{"compound": "B19 Mg0.5Cd0.5", "method": "r2SCAN meta-GGA", "ρ_calc [g/cm³]": 5.44, "formation energy with respect to competing phases [meV atom⁻¹]": -19, "cohesive energy Ec [eV/atom]": 1.50, "density of states at the Fermi level [per eV per atom]": 0.27}